Calculated properties

reaction Ru(hfac)2(CO)2* + H* → Ru(hfac)(CO)2* + Hhfac* on Ru(0001) precovered with 5.0 H per nm², 1.59 nm² cell, Hhfac: hexafluoroacetylacetone (enol), hfac: hexafluoroacetylacetonate by r²SCAN+rVV10//rev-vdW-DF2 (remark: the same calculation in rev-vdW-DF2 missed its lab check on clean surfaces' barriers; the layer rearranges into a higher form than its reference, and a lower one may exist; the search may have missed a lower arrangement of the layer; DFT didn't follow the whole path; the clean surface's cell may differ in width; the clean surface's value is doubtful) => transition-state energy relative to that on the clean surface, both referenced to the gas phase -0.42 eV
reaction MoH2Cp2* → MoHCp2* + H* on Mo(110) precovered with 4.6 H per nm², surface cell area 1.75 nm² by r²SCAN+rVV10//rev-vdW-DF2 (remark: the same calculation in rev-vdW-DF2 missed its lab check on clean surfaces' barriers) => transition-state energy relative to that on the clean surface, both referenced to the gas phase 0.13 eV
the reaction Rh(C2H4)2(Cp)* → Rh(C2H4)2* + (Cp)* on Rh(111) precovered with 3.8 NH per nm², 1.57 nm² cell by optB88-vdW//rev-vdW-DF2 (remark: the same calculation in rev-vdW-DF2 missed its lab check on clean surfaces' barriers; the clean surface's value is doubtful; only an estimate, as no saddle converged) => transition-state energy relative to that on the clean surface, both referenced to the gas phase 0.85 eV
reaction TiCpCl3* → Ti(cyclo[CCHCHCHCH])Cl3* + H* on Al-terminated Al3Ti(110) precovered with 7.1 CH3 per nm², surface cell area 1.4 nm² by rev-vdW-DF2 (remark: this method missed its lab check on clean surfaces' barriers; the layer has a lower arrangement that the search missed; the search may have missed a lower arrangement of the layer; the layer is metastable; it binds differently on the clean surface) => transition-state energy relative to that on the clean surface, both referenced to the gas phase 1.57 eV
reaction SiH2I2* → SiH2I* + I* on Si-terminated PtSi(011) (axes b < a < c) precovered with 3.8 CH3 per nm², surface cell area 1.58 nm² by rev-vdW-DF2 (remark: this method missed its lab check on clean surfaces' barriers; it binds differently on the clean surface) => transition-state energy relative to that on the clean surface, both referenced to the gas phase 0.02 eV
Ir(hfac)(CO)2(ads) → Ir(CF3C(O)CC(CF3)O)(CO)2(ads) + H(ads) on Ir(211) bearing 2.2 Si atoms per square nanometre, 1.82 nm² cell, hfac: hexafluoroacetylacetonate by RPBE//rev-vdW-DF2 (remark: it binds differently on the clean surface) => transition-state energy relative to that on the clean surface, both referenced to the gas phase 0.19 eV
the reaction SiH3N(CH3)2* → N(CH3)2* + SiH3* on Co/Si-terminated CoSi(100) precovered with 13.7 Si per nm², 1.17 nm² cell by rev-vdW-DF2 (remark: this method missed its lab check on clean surfaces' barriers; it binds differently on the clean surface) => transition-state energy relative to that on the clean surface, both referenced to the gas phase 0.50 eV
reaction CoCp(CO)2* → Co(cyclo[CCHCHCHCH])(CO)2* + H* on Si-terminated CoSi2(111) precovered with 8.1 Cl per nm², surface cell area 1.49 nm² by optB88-vdW//rev-vdW-DF2 (remark: the same calculation in rev-vdW-DF2 missed its lab check on clean surfaces' barriers; the surface itself rearranges; the layer rearranges into a higher form than its reference, and a lower one may exist; it binds differently on the clean surface) => transition-state energy relative to that on the clean surface, both referenced to the gas phase 2.22 eV
reaction Sc(Me-amd)3* → Sc(CH3NC(CH3)NCH2)(Me-amd)2* + H* on Al/Sc-terminated Al3Sc(111) precovered with 6.9 H per nm², 2.03 nm² cell, Me-amd: N,N'-dimethylacetamidinate by rev-vdW-DF2 (remark: this method missed its lab check on clean surfaces' barriers; the layer rearranges into a higher form than its reference, and a lower one may exist; the search may have missed a lower arrangement of the layer; it binds differently on the clean surface) => transition-state energy relative to that on the clean surface, both referenced to the gas phase 0.86 eV
SiH2I2* → SiH2I* + I* over Si-terminated tetragonal MoSi2(112) in the presence of 2.4 (CH3)3CN per nm², surface cell area 1.65 nm² by RPBE//rev-vdW-DF2 (remark: the clean surface's cell may differ in width) => transition-state energy relative to that on the clean surface, both referenced to the gas phase 1.37 eV
the reaction SiBr4* → SiBr3* + Br* on Si-terminated Mo3Si(110) precovered with 11.8 Si per nm², 1.35 nm² cell by RPBE//rev-vdW-DF2 (remark: the saddle is mainly another motion than the bond's breaking; it binds differently on the clean surface; the clean surface's value is doubtful) => transition-state energy relative to that on the clean surface, both referenced to the gas phase 0.15 eV
TiSi2(111) surface reaction Si3H8* → SiH3SiH2SiH2* + H* (C54 structure, Si-terminated slab, 15.4 at./nm² of preadsorbed F), surface cell area 1.36 nm² by rev-vdW-DF2 (remark: this method missed its lab check on clean surfaces' barriers; the layer has a lower arrangement that the search missed; the surface itself rearranges; counts from the reactant's rearranged layer; may include a further rebuilding of the surface; it binds differently on the clean surface) => transition-state energy relative to that on the clean surface, both referenced to the gas phase 1.75 eV
reaction Cu(dmap)2* → Cu(dmap)* + dmap* on Al-terminated θ-CuAl2(001) precovered with 21.9 Cu per nm², 1.83 nm² cell, dmap: 1-dimethylamino-2-propoxide by r²SCAN+rVV10//rev-vdW-DF2 (remark: the same calculation in rev-vdW-DF2 missed its lab check on clean surfaces' barriers; the layer has a lower arrangement that the search missed; the saddle has no imaginary mode on a rigid slab; the layer rearranges into a lower form than its reference; the layer is metastable; the clean surface was searched harder than the layer; the clean surface's value is doubtful) => transition-state energy relative to that on the clean surface, both referenced to the gas phase 0.26 eV
AlCl3* dissociation to AlCl2* + Cl* on the Al/Ni termination of NiAl(110), EtCp-precovered at 3.0 nm⁻², surface cell area 1.64 nm² by rev-vdW-DF2 (remark: this method missed its lab check on clean surfaces' barriers; it binds differently on the clean surface; the clean surface's cell may differ in width) => transition-state energy relative to that on the clean surface, both referenced to the gas phase 0.44 eV
reaction Si3H8* → SiH3SiH2SiH2* + H* on Si-terminated IrSi(011) (axes b < a < c) precovered with 4.4 PF3 per nm², surface cell area 1.57 nm² by optB88-vdW//rev-vdW-DF2 (remark: the same calculation in rev-vdW-DF2 missed its lab check on clean surfaces' barriers; it binds differently on the clean surface; the clean surface's value is doubtful) => transition-state energy relative to that on the clean surface, both referenced to the gas phase 1.12 eV